First-principles data

## carborundum [P6_3mc, hexagonal], chlorine on the carbon sublattice at the C core of a basal 90° Shockley partial, 4H polytype, Burgers vector 1/3⟨1-100⟩, line along ⟨11-20⟩, glide plane (0001), core structure: glide set, with the double-period reconstruction, one defect per 12.3 Å of line
r2SCAN results
remark: not checked against measurements
transition level above the bulk valence band (0/-1, in the bulk): 2.45 eV

## Si [Fd-3m], Cr on Si's site at the perfect screw dislocation, Burgers vector 1/2⟨110⟩, line along ⟨110⟩, core structure: glide set, reconstructed with a double period, one defect per 15.4 Å of line
r2SCAN results
remark: not checked against measurements
transition level above the bulk valence band (0/-1, in the bulk): 0.77 eV